compound	symmetry	observed	theory	shear modulus [GPa]	Young's modulus [GPa]	Poisson ratio	density [g/cm³]	hydrostatic bulk modulus [GPa]	universal anisotropy index
Y2Zn6In	P-3m1	-	r2SCAN	19.2	53.3	0.39	6.79	79.3	6.5
CsNaPuCl6	P-31c	-	r2SCAN+rVV10	3.5	9.7	0.37	3.18	11.2	5.5
Cu3TaTe3Se	R3m	-	r2SCAN+rVV10	25.4	62.5	0.23	6.96	38.8	0.04
Cd8Te7Se	F-43m	-	r2SCAN+rVV10	13.6	37.0	0.36	5.75	43.7	1.1
Fe2O(PO4)	C2/c	Fe2O(PO4) (α, Pnma): density 4.039 g/cm³ (single crystal)	r2SCAN+U	69.4	183	0.32	4.11	164	0.07
SrZn2	I41/amd	-	r2SCAN	8.6	24.1	0.40	4.77	39.2	5.2
Ag6Si	P4/mmm	-	r2SCAN	25.4	70.1	0.38	9.04	96.9	0.65
SrRhGa5	P4/mmm	-	r2SCAN	46.5	114	0.23	6.57	69.2	0.14